Computed values

compound  symmetry  functional  remark  formation energy referenced to the I-42m phases of Ag₄Br₃I and Na₄Br₃I [meV per atom]
Ag1 Br3 I1 Na3  Cm, monoclinic  r²SCAN+D3(BJ)-ATM  doubtful: it includes the strain energy of another functional's geometry  3.368